ZrTa2 (I4/mmm)
functional: LDA
density of states N(E) averaged over approximately EF ± 0.2 eV: 1.321 states/eV per atom

Mo₄Cr₂CN (P3̄m1), at the lattice parameters of Ti₄Cr₂CN
functional: optB88-vdW
remark: doubtful
density of states N(E) averaged over approximately EF ± 0.2 eV: 0.900 states/eV per atom